The (10-10) surface of LuAl3 (P63/mmc) (10.5 Å film) was studied in LDA, where its near-Fermi-level density of states (DOS, window half-width ≈ 0.2 eV) equals 0.436 states/eV per atom. The (1 0 0) surface plane of rutile VO2 (film thickness 6.9 Å) was studied in GGA-PBE, where its near-Fermi-level density of states (DOS, window half-width ≈ 0.2 eV) equals 0.413 states/eV per atom, its degree of spin polarisation around E_F equals 95.73 % and its largest atomic spin magnetic moment equals 1.100 μ_B. Within GGA-PBEsol, W2MoGeSi5 (Cm) is found to have a near-Fermi-level density of states (DOS, window half-width ≈ 0.2 eV) of 0.097 states/eV per atom. Within WC, the (0 0 1) surface plane of lacunar spinel V4GaS8 (F-43m) (film thickness 9.6 Å) is found to have a near-Fermi-level density of states (DOS, window half-width ≈ 0.2 eV) of 0.536 states/eV per atom, a degree of spin polarisation around E_F of 2.29 % and a largest atomic spin magnetic moment of 0.927 μ_B. Within GGA-PBEsol, In (R-3m) is found to have a near-Fermi-level density of states (DOS, window half-width ≈ 0.2 eV) of 0.504 states/eV per atom and an average v_F of 11.71 10⁵ m/s. Within GGA-PBEsol, the (1 1 0) surface plane of cubic FeMn (Pm-3m) (film thickness 5.9 Å) (remark: doubtful: the cells may differ in a second way, such as a distortion that only some of them made, so their differences needn't come from the stated change) is found to have a near-Fermi-level density of states (DOS, window half-width ≈ 0.2 eV) of 1.532 states/eV per atom. L12 TaCo3 was studied in GGA-PBE, where its near-Fermi-level density of states (DOS, window half-width ≈ 0.2 eV) equals 0.868 states/eV per atom and its average v_F equals 2.752 10⁵ m/s. Within r²SCAN, Hf2PtCu (P4/mmm) is found to have a near-Fermi-level density of states (DOS, window half-width ≈ 0.2 eV) of 0.715 states/eV per atom. Within GGA-PBEsol, tetragonal Na3In (I4/mmm) is found to have a near-Fermi-level density of states (DOS, window half-width ≈ 0.2 eV) of 0.546 states/eV per atom and an average v_F of 5.787 10⁵ m/s. The (1 0 0) surface plane of tetragonal WGeSi (I4mm) (film thickness 8.1 Å) was studied in LDA, where its near-Fermi-level density of states (DOS, window half-width ≈ 0.2 eV) equals 0.553 states/eV per atom. orthorhombic ZrPtSi2 (Pmn2_1) was studied in r²SCAN, where its near-Fermi-level density of states (DOS, window half-width ≈ 0.2 eV) equals 0.261 states/eV per atom. The (0 0 1) surface plane of monoclinic HfVO4 (P2_1/c) (film thickness 10.2 Å) was studied in GGA-PBEsol, where its near-Fermi-level density of states (DOS, window half-width ≈ 0.2 eV) equals 0.386 states/eV per atom, its degree of spin polarisation around E_F equals 99.88 % and its largest atomic spin magnetic moment equals 1.130 μ_B. Within GGA-PBE, orthorhombic TaNbCS (Imm2) is found to have a near-Fermi-level density of states (DOS, window half-width ≈ 0.2 eV) of 0.168 states/eV per atom and an average v_F of 3.274 10⁵ m/s. A (110) thin film of Nb (approx. thickness 9 Å, W instead of the outermost Nb) was studied in GGA-PBE, where its near-Fermi-level density of states (DOS, window half-width ≈ 0.2 eV) equals 0.869 states/eV per atom. Within vdW-DF2, the (0 1 0) surface plane of orthorhombic MoP2 (Cmc2_1) (film thickness 22.3 Å) is found to have a near-Fermi-level density of states (DOS, window half-width ≈ 0.2 eV) of 0.222 states/eV per atom. 3R-NbS2 (R3m) was studied in r2SCAN+D3(BJ), where its near-Fermi-level density of states (DOS, window half-width ≈ 0.2 eV) equals 0.920 states/eV per atom and its average v_F equals 2.192 10⁵ m/s. Within r²SCAN, the (0 1 0) surface plane of orthorhombic ordered Hf0.8Zr0.2N (Immm) (film thickness 4.5 Å) is found to have a near-Fermi-level density of states (DOS, window half-width ≈ 0.2 eV) of 0.433 states/eV per atom. The (0 1 0) surface plane of monoclinic RhSi (P2_1/c) (film thickness 6.9 Å) was studied in GGA-PBEsol, where its near-Fermi-level density of states (DOS, window half-width ≈ 0.2 eV) equals 0.323 states/eV per atom. Within r²SCAN, the (010) surface of HfTiN (Cmmm) (11.2 Å film) is found to have a near-Fermi-level density of states (DOS, window half-width ≈ 0.2 eV) of 0.765 states/eV per atom. Within GGA-PBE, orthorhombic TiPdSi2 (Pmn2_1) is found to have a near-Fermi-level density of states (DOS, window half-width ≈ 0.2 eV) of 0.410 states/eV per atom. Within PBE+D3(BJ), a nanosheet of monoclinic TaSnTe4 (P2/m) (1-layer) (remark: doubtful) is found to have a near-Fermi-level density of states (DOS, window half-width ≈ 0.2 eV) of 0.289 states/eV per atom. A (100) thin film of LaCuAl3 (approx. thickness 8 Å, Ni instead of the outermost Cu) was studied in LDA, where its near-Fermi-level density of states (DOS, window half-width ≈ 0.2 eV) equals 0.676 states/eV per atom. The (110) surface of CoNiAl2 (P4/mmm) (4.0 Å film) was studied in GGA-PBE, where its near-Fermi-level density of states (DOS, window half-width ≈ 0.2 eV) equals 0.805 states/eV per atom. Within GGA-PBEsol, the (1 0 0) surface plane of monoclinic WAs2 (C2/m) (film thickness 4.0 Å) is found to have a near-Fermi-level density of states (DOS, window half-width ≈ 0.2 eV) of 0.585 states/eV per atom.